Within HSE06, CdGa2 in I4/mmm (remark: doubtful: it relaxed to a cell whose proportions differ from the given one's by over 8%) is found to have a formation energy per atom of 0.08 eV per atom.
Hf3C2 in P4/mbm was studied in PBEsol, where its formation energy per atom equals -0.37 eV per atom.
HgPbBaO2I2 in Cm was studied in LDA (remark: doubtful: it includes the strain energy of another functional's geometry), where its formation energy per atom equals -1.58 eV per atom.
InBa5 in P4/mmm was studied in HSE06 (remark: doubtful: it includes the strain energy of another functional's geometry), where its formation energy per atom equals -0.16 eV per atom.
Within mBEEF, TiSe5 in Cmcm (remark: doubtful: it includes the strain energy of another functional's geometry) is found to have a formation energy per atom of -0.54 eV per atom.
Within PBEsol, PbSnGe3Si in Cm (Cm order with 57% unlike pairs) (remark: doubtful: it relaxed to a cell whose proportions differ from the given one's by over 8%) is found to have a formation energy per atom of 0.17 eV per atom.
Within PBEsol, Pt3Y2Mg2 in R-3m is found to have a formation energy per atom of -0.93 eV per atom.
BiHf in P2_13 was studied in r2SCAN, where its formation energy per atom equals -0.22 eV per atom.